DFT results

amorphous SiO2 surface bearing 4.1 OH groups per nm², reaction O-[C5H10F3Si]* + HfCl4 → O-HfCl3* + [C5H10F3Si]Cl at a full inhibitor layer of (dimethylamino)dimethyl(3,3,3-trifluoropropyl)silane (bound by SiMe2(C2H4CF3)(NMe2) + H* → SiC5H10F3* + C2H7N; 2.1 per nm²), less one molecule per cell,, in-plane cell area 1.45 nm² | r2SCAN+rVV10 (remark: one patch of a glass that a learned potential made; the slab has a lower form) | Bader charge of the reacting O atom at the transition state -1.61 e | Bader charge of the reacting Si atom at the transition state 2.90 e | Bader charge of the reacting Hf atom at the transition state 2.54 e | Bader charge of the reacting Cl atom at the transition state -0.66 e